First-principles data

At the DFT-r2SCAN level, terbium-doped ZrO₂, monoclinic P21/c polymorph, 18.8% cation-site substitution, 4.69% of O sites vacant as compensation (zero external stress, random alloy modelled by one Zr₂₆Tb₆O₆₁ SQS) shows a mean static permittivity (at fixed strain) of 19.4, a lowest principal static permittivity (at fixed strain) of 17.1, a middle principal static permittivity (at fixed strain) of 20.1 and a highest principal static permittivity (at fixed strain) of 21.2.
At the ωB97M-V/C-PCM//B3LYP-D4 level, hydrolytic cleavage of the Si-O linkage of Si(CF₃)(OH)₂-OSiH₃ by water, assisted by H₃PO₄(aq) (cluster model, low-k film or silane monolayer) (3 additional explicit water molecules, 1 M etchant, associative mechanism) (remark: this method missed its lab check) shows a Gibbs energy barrier at 25 °C (largest rise from the reactants or any minimum reached first) of 77.0 kJ/mol and a log10 of the Eyring rate per bond in s⁻¹ (25 °C, 1 mol/L of etchant) of -0.7.